Calculated properties

Within PET-MAD-S 1.6+D3(BJ) (machine-learned potential), KRbCl$_{4}$F$_{2}$ in P4/mmm is found to have an energy of mixing ΔE$_{mix}$ (reference states: RbCl$_{2}$F and KCl$_{2}$F, both in space group P4/mmm) of 4.827 meV/atom.